When Mg2AgAl3 (P63/mmc) is calculated with r2SCAN, the nearest-neighbour Al–Al distance is 2.63 Å, the NN Ag–Al separation is 2.68 Å and the NN Mg–Al separation is 3.10 Å.

We ran r2SCAN on intermetallic Mn2CoGa (Imm2) and found that its Co-site V_zz is -0.80 ×10²¹ V/m², its electric field gradient asymmetry η at the cobalt nucleus is 0.48, its magnitude of the Co quadrupole coupling constant is 8.11 MHz, its maximum cobalt nuclear quadrupole resonance (NQR) frequency is 1.70 MHz, its Ga-site V_zz is 1.66 ×10²¹ V/m² and its electric field gradient asymmetry η at the gallium nucleus is 0.05.